Simulation summary

r²SCAN predicts that orthorhombic InZn₂Mg₅ (Fmmm) has a lattice constant a of 10.02 Å, a lattice constant b of 10.02 Å and a lattice constant c of 13.18 Å.
r2SCAN+D3(BJ) predicts that 2H-niobium ditelluride (P6₃/mmc) has a lattice constant a of 3.692 Å, a lattice constant c of 13.49 Å, a density of 7.260 g/cm³, a mean distance to the nearest neighbour of 2.795 Å and a mean spacing of the layers of 6.745 Å. As measured, NbTe2 (monoclinic, distorted octahedral, C2/m) has a density of 7.37 g/cm³.
r²SCAN predicts that Te substituting for P in RbZnP (P-6m2) (1 in 12) has a lattice constant a of 4.114 Å, a lattice constant c of 5.500 Å, a mean distance from the doped site to its 3 nearest neighbours of 2.700 Å and a change in volume per atom of 2.903 %.
r²SCAN predicts that tetragonal Ga₃Au₄MgCa₂ (P-4m2) has a lattice constant a of 4.350 Å and a lattice constant c of 10.94 Å.
r²SCAN predicts that Mg2Rh5AlB2 (P4/mbm) has a lattice constant a of 9.324 Å and a lattice constant c of 2.907 Å.
r²SCAN gives tetragonal Al₇ZnBa₂ (P-4m2) a lattice constant a of 4.539 Å and a lattice constant c of 11.34 Å.
r²SCAN predicts that Cr(V) in cubic RuMoWV (F-43m) (site fraction 1/8) has a lattice constant a of 6.162 Å, a mean distance from the doped site to its 8 nearest neighbours of 2.707 Å and a change in volume per atom of 0.273 %.
HSE06 predicts that S(O) (next to 2 Cd and 2 Zn) in orthorhombic ordered Cd₀.₂Zn₀.₈O (Imm2) (site fraction 1/15) has a lattice constant a of 3.315 Å, a lattice constant b of 16.98 Å, a lattice constant c of 4.645 Å, a mean distance from the doped site to its 4 nearest neighbours of 2.366 Å and a change in volume per atom of 3.056 %.
r²SCAN predicts that Co(Ta) in alpha-tantalum hemicarbide (site fraction 1/18) has a lattice constant a of 3.094 Å, a lattice constant c of 4.919 Å, a mean distance from the doped site to its 3 nearest neighbours of 2.093 Å and a change in volume per atom of -1.475 %.
r²SCAN predicts that Sn substituting for Ge (next to 1 Al and 3 Ge) in AlGeP (P3m1) (1 in 8) has a lattice constant a of 3.946 Å, a lattice constant c of 9.691 Å, a mean distance from the doped site to its 4 nearest neighbours of 2.564 Å and a change in volume per atom of 2.115 %.
r²SCAN gives Sn(Zn) (site 2 of 2) in orthorhombic ordered Mg₀.₂₅Zn₀.₇₅O (Cmmm) (site fraction 1/12) a lattice constant a of 6.114 Å, a lattice constant b of 8.632 Å, a lattice constant c of 3.065 Å, a mean distance from the doped site to its 6 nearest neighbours of 2.312 Å and a change in volume per atom of 4.716 %.
HSE06 gives Ag substituting for Au in Fr4AuBr3 (Cmmm) (1 in 4) a lattice constant a of 10.67 Å, a lattice constant b of 15.06 Å, a lattice constant c of 5.317 Å, a mean distance from the doped site to its 6 nearest neighbours of 3.841 Å and a change in volume per atom of 0.750 %.
r²SCAN predicts that As(Si) (site 3 of 3) in tetragonal Pt₃CoSc₂Si₄ (P-4m2) (site fraction 1/16) has a lattice constant a of 3.843 Å, a lattice constant c of 10.54 Å, a mean distance from the doped site to its 5 nearest neighbours of 2.460 Å and a change in volume per atom of 0.461 %.
r²SCAN gives N(C) in tetragonal TiSiC₂ (P-4m2) (site fraction 1/16) a lattice constant a of 3.174 Å, a lattice constant c of 4.635 Å, a mean distance from the doped site to its 4 nearest neighbours of 1.956 Å and a change in volume per atom of -0.596 %.
r²SCAN gives Ag(Sr) in double perovskite strontium aluminum tantalate (site fraction 1/8) a lattice constant a of 7.777 Å, a mean distance from the doped site to its 12 nearest neighbours of 2.789 Å and a change in volume per atom of -0.390 %.
r²SCAN gives Bi substituting for Si in Fe2Si (P-3m1) (1 in 12) a lattice constant a of 3.998 Å, a lattice constant c of 4.984 Å, a mean distance from the doped site to its 8 nearest neighbours of 2.635 Å and a change in volume per atom of 8.368 %.
HSE06 predicts that HgZn3S2Se2 (P3m1) has a lattice constant a of 4.006 Å and a lattice constant c of 26.45 Å.
r²SCAN gives Hf(Zr) in orthorhombic PtIr₃Zr₂Si₄ (C222) (site fraction 1/6) a lattice constant a of 5.591 Å, a lattice constant b of 5.594 Å, a lattice constant c of 10.07 Å, a mean distance from the doped site to its 16 nearest neighbours of 3.109 Å and a change in volume per atom of -0.187 %.
HSE06 predicts that Au(Lu) in monoclinic lutetium orthovanadate (C2/c) (site fraction 1/4) has a lattice constant a of 4.951 Å, a lattice constant c of 11.48 Å, a mean distance from the doped site to its 8 nearest neighbours of 2.450 Å and a change in volume per atom of 2.743 %.
r²SCAN predicts that rhombohedral WSiC₂ (R3m) has a lattice constant a of 3.111 Å and a lattice constant c of 66.21 Å.
r²SCAN predicts that Si substituting for Ni in ilmenite NiTiO3 (R-3) (1 in 8) (remark: not the ground state) has a lattice constant a of 5.003 Å, a lattice constant c of 13.66 Å, a mean distance from the doped site to its 6 nearest neighbours of 1.829 Å and a change in volume per atom of -1.328 %.
r²SCAN gives Ga(Co) (site 2 of 3) in orthorhombic CuNi₆Co₅ (Cmmm) (site fraction 1/15) a lattice constant a of 3.510 Å, a lattice constant b of 10.36 Å, a lattice constant c of 7.097 Å, a mean distance from the doped site to its 12 nearest neighbours of 2.502 Å and a change in volume per atom of 0.641 %.
r²SCAN gives Ta substituting for Nb (site 2 of 6) in Nb6WCN6 (P3m1) (16.7% Ta) a lattice constant a of 2.945 Å, a lattice constant c of 20.13 Å, a mean distance from the doped site to its 6 nearest neighbours of 2.223 Å and a change in volume per atom of -0.103 %.
r²SCAN gives As(O) in rutile tin dioxide (with 3.12% arsenic) a lattice constant a of 4.826 Å, a lattice constant c of 3.225 Å, a mean distance from the doped site to its 3 nearest neighbours of 2.413 Å and a change in volume per atom of 3.553 %.
r²SCAN predicts that Ge(As) (site 2 of 6) in trigonal Al₂InAs₃ (P3m1) (site fraction 1/24) has a lattice constant a of 4.094 Å, a lattice constant c of 20.37 Å, a mean distance from the doped site to its 4 nearest neighbours of 2.489 Å and a change in volume per atom of 0.007 %.
r²SCAN gives triclinic CuAgNi₆ (P-1) a lattice constant a of 3.568 Å, a lattice constant b of 4.369 Å, a lattice constant c of 6.720 Å, a density of 9.497 g/cm³, a mean distance to the nearest neighbour of 2.458 Å and a mean distance from Ag to its 12 nearest neighbours of 2.574 Å.
HSE06 predicts that trigonal GaRbPH (P3m1) has a lattice constant a of 3.963 Å, a lattice constant c of 6.341 Å, a density of 3.603 g/cm³, a mean distance to the nearest neighbour of 2.094 Å and a shortest distance between two atoms of 1.640 Å.
r²SCAN predicts that Fe(Ti) in NiAs-type titanium monoselenide (site fraction 1/18) (remark: doubtful: the cells may be in different spin or electronic states, so their differences needn't come from the stated change) has a lattice constant a of 3.544 Å, a lattice constant c of 6.578 Å and a change in volume per atom of 4.317 %.
r²SCAN gives V substituting for Nb (site 1 of 2) in NbC (P63/mmc) (1 in 24) a lattice constant a of 3.145 Å, a lattice constant c of 15.62 Å, a mean distance from the doped site to its 6 nearest neighbours of 2.207 Å and a change in volume per atom of -0.720 %.
GGA-PBEsol gives Mn5Si (P4/mmm) a lattice constant a of 2.721 Å, a lattice constant c of 8.527 Å, a density of 7.966 g/cm³, a mean distance to the nearest neighbour of 2.388 Å and a shortest distance between two atoms of 2.384 Å.
r²SCAN predicts that cubic GaZnTi₆ (Pm-3) has a lattice constant a of 5.043 Å.
GGA-PBEsol gives BaVSnF6 (P1) a lattice constant a of 4.958 Å, a lattice constant b of 5.469 Å and a lattice constant c of 5.619 Å.